Calculated properties

formula & system & functional & remark & C_Q(⁶⁷Zn) [MHz] & quadrupolar asymmetry \\
\hline
low-density a-InGaZnO$_{4}$ (ρ = 5.24 g/cm³) & Zn atom (bonded to 4 O; 3.53 Å from the defect) at an O vacancy holding two H (charge 0; as two H on metals; the missing O was bonded to 2 In and 2 Zn; nearest metals In at 1.9 Å, In at 2.2 Å, Zn at 2.3 Å, Zn at 2.3 Å and Ga at 3.4 Å) & DFT-r2SCAN & such values missed their lab check; a learned potential made the glass & -37.9 & 0.36 \\